Compound; Space group; System; Functional; Remark; Result; experiment
orthorhombic ReMo3S8; Pmm2; neutral Mo vacancy defect (site 2 of 3), 24-atom cell, from the pure elements; DFT (LDA); doubtful: it includes the strain energy of another functional's geometry; ΔE_f 4.93 eV; -
anatase-type ZrO2; I4_1/amd; neutral Zr vacancy defect, 30-atom cell, Zr-rich; DFT-r2SCAN; doubtful: it includes the strain energy of another functional's geometry; ΔE_f 18.63 eV; -
tetragonal CuNiCo; I4mm; -; PET-OMat-S (machine-learned potential); -; bulk modulus K 175 GPa; -
monoclinic VNbTa2O10; Pm; -; DFT-r2SCAN; doubtful; "volumetric mass density 6.677 g/cm³; mean NN distance 1.883 Å; lattice constant a 6.188 Å; average distance from V to its 6 nearest neighbors 1.902 Å"; -
trigonal Ni9Fe2Mn; P-3m1; -; MACE-MPA-0 (machine-learned potential); -; min. optical phonon freq. at Γ (imag. as negative) 127.2 1/cm; -
orthorhombic GaAu; Pnma; (001) surface plane, 9.5 Å film; DFT-PBE; doubtful: it includes the strain energy of another functional's geometry; surface energy γ 0.84 J/m²; -
monoclinic AlGaInP3; Cm; -; DFT-PBE; -; volume per atom 22.5 Å³/atom; -
Hg2Zn3SeTe4; Imm2; -; Stillinger-Weber (force field); without LO-TO splitting; maximum zone-center phonon frequency (no LO-TO splitting) 295 1/cm; -
rhombohedral Al2GaInO6; R3; Si substitutional on In, 1 in 4; PBE+D3(BJ); doubtful: it includes the strain energy of another functional's geometry; substitution energy 0.16 eV; -
Ru3Co4; C2/m; (100) surface, 4.1 Å film; DFT-r2SCAN; doubtful: it includes the strain energy of another functional's geometry; surface energy γ 2.86 J/m²; -
Pb3C2Ge; P3m1; -; vdW-DF; -; density of states N(E) averaged over approximately E_F ± 0.2 eV 0.235 states/eV per atom; -
monoclinic GaIn3Se3S; Cm; -; r2SCAN+D3(BJ); -; formation energy -0.66 eV/atom; -
tetragonal WO3; P4/ncc; -; DFT-PBE; doubtful: it includes the strain energy of another functional's geometry; formation energy -2.24 eV/atom; WO3 (P21/c): formation enthalpy = -201.45 kcal/mol (298 K, yellow form)
monoclinic MoWN2; Cm; neutral antisite W on the Mo sublattice (site 2 of 2), 24-atom cell, from the pure elements; PET-OMat-S (machine-learned potential); -; ΔE_f 0.40 eV; -
rhombohedral PtNiF6; R-3; neutral H interstitial, 32-atom cell; WC; -; "net μ_spin per cell 7 μB; highest spin moment of any atom 1.570 μB"; -
Tl6TaNbSe8; P-43m; -; DFT-PBEsol; -; effective mass of electrons 1.70 m₀; -